DFT results

crystal & method & remark & result \\
\hline
amorphous Si75Zr25 oxide & r²SCAN & a learned potential made the glass & static dielectric constant 5.86 \\
amorphous Sn71In17Al12 oxide & r2SCAN with HSE06's shift & a learned potential made the glass & refractive index at 633 nm 2.052 \\